DFT results

Formula	Case	Functional	Mean phonon Γ/ω at 300 K (r2SCAN+U BTE) [%]	κC/(κP + κC) at T = 300 K (r2SCAN+U phonon BTE) [%]
3R-CuAlO₂	temperature: 300	Boltzmann equation in r2SCAN+U	1.75	0.28